rev-vdW-DF2//r2SCAN+rVV10 gives the etch step *AlF3 + *O + HF(g) + HF(g) → *AlF3-F + *O-H + HF(g) (HF splitting its H-F bond over AlF3 and O, with a second HF as the proton's relay) on fluorinated α-Al2O3(0001), with 15.3 bridging F per nm² (cell area 1.37 nm²) (remark: not checked against measurements; a lower path may exist; a surface atom is also pulled from its site) an activation barrier (from the adsorbed state) of 3.68 eV, a transition-state energy (relative to the separated reactants) of 3.21 eV and a reverse barrier (from the adsorbed products) of 3.24 eV.